Computed values

compound  symmetry  system  theory  mean lateral strain ε_lat [%]
PtTl2F6  P-3m1  +1.5% uniaxial strain along [1-100]  DFT (r2SCAN)  -0.551
Hf4C2AsS  P-6m2, no. 187  ε_[0001] = +1%, uniaxial  DFT (r2SCAN)  -0.293